Computed values

1. diamond-cubic germanium (space group Fd3̄m, #227), substitutional Co impurity, at the measured lattice, charge -2, spin 3/2, about Td symmetry, nucleus: Ge with 4 Ge at 2.44 to 2.45 Å, 6.18 Å from the atom with the most spin, mean of 12 alike: r2SCAN on HSE06 geometries net unpaired spin inside the atomic Voronoi polyhedron 0.015 electrons